First-principles data

With AMSET without the carriers' screening of phonons (r2SCAN's bands fitted to HSE06's, with spin-orbit coupling), we obtain for ScIn$_{3}$S$_{6}$ (No. 141) (temperature: 900, bands: hse06, carriers: holes, doping: 19) a p-type Seebeck coefficient S (10¹⁹ cm⁻³, 900 K, AMSET) of 478 uV/K, a peak thermoelectric power factor (PF) for holes calculated with AMSET at 900 K of 4.0 μW/(cm K²), a doping-optimised p-type AMSET power factor along the most favourable axis at 900 K of 5.8 μW/(cm K²), a thermoelectric power factor (PF) anisotropy ratio, best/worst axis, with hole doping optimized for the best axis (AMSET, T = 900 K) of 15.8 and a peak p-type ZT at 900 K with an assumed lattice thermal conductivity of 0.33.
Calculations on Mg4TiN4 (Cmcm) (temperature: 900, bands: hse06, carriers: holes, doping: 19) with AMSET without the carriers' screening of phonons (r2SCAN's bands fitted to HSE06's, with spin-orbit coupling) yield a p-type Seebeck coefficient S (10¹⁹ cm⁻³, 900 K, AMSET) of 618 uV/K, a peak thermoelectric power factor (PF) for holes calculated with AMSET at 900 K of 6.9 μW/(cm K²), a doping-optimised p-type AMSET power factor along the most favourable axis at 900 K of 11.4 μW/(cm K²), a thermoelectric power factor (PF) anisotropy ratio, best/worst axis, with hole doping optimized for the best axis (AMSET, T = 900 K) of 2.6 and a peak p-type ZT at 900 K with an assumed lattice thermal conductivity of 0.54.